DFT results

r²SCAN+rVV10 run on unpassivated In0.5Ga0.5As(110) surface, etch step COF2(g) → COF (on 1 As) + F (on 1 In) (COF2 breaking its C-F bond), A_cell = 1.46 nm² (remark: the alloy is an ordered stand-in; the saddle covers only a later part of the step; so low a frequency is only rough) finished: lower bound on the wavenumber of the unstable (imaginary) mode at the TS = 179 cm⁻¹
r²SCAN+rVV10 run on fluorinated β-Ga2O3(010), with 2.9 terminal F and 8.7 bridging F per nm², etch step *GaF2 + *O + HF(g) + H2O(g) → *GaF2-F + *O-H + H2O(g) (HF splitting its H-F bond over GaF2 and O, with H2O as the proton's relay), at a site with one Ga that starts bonded to F at 1.75, F at 1.99, O at 1.87, O at 1.87 and O at 2.05 Å, 1.37 nm² cell (remark: the surface is metastable, as it has a lower form; so low a frequency is only rough) finished: lower bound on the wavenumber of the unstable (imaginary) mode at the TS = 174 cm⁻¹